Compound & Space group & Theory & Result \\
\hline
Zr$_3$TeBr$_7$ & P3m1, trigonal & r²SCAN+rVV10 & mean Bader basin volume (Zr) 14.9 Å³; mean Bader basin volume (Te) 39.9 Å³; mean Bader basin volume (Br) 35.3 Å³ \\
Fe$_2$Cu$_2$Al$_3$ & Cmmm, orthorhombic & r²SCAN & plasma frequency 2.81 eV; rms Fermi velocity 3.79 ×10⁵ m/s; resistivity times mean free path 25.0 ×10⁻¹⁶ Ω m²; lowest plasma frequency 2.72 eV; highest plasma frequency 2.98 eV; resistivity times mean free path along best axis 21.9 ×10⁻¹⁶ Ω m² \\
TlAg$_2$InCl$_6$ & R3, rhombohedral & r²SCAN+rVV10 shifted to the HSE06 gap & onset of direct absorption at 1 per μm 3.80 eV; theoretical onset above band gap 0.30 eV; onset of direct absorption at 10 per μm 4.52 eV; direct absorption at 589 nm 0.00 per μm; efficiency of an ideal solar cell 0.5 μm thick by direct absorption 0.5 % \\
InCl & Cmcm, orthorhombic & r²SCAN+rVV10 & electron effective mass 0.38 m_e \\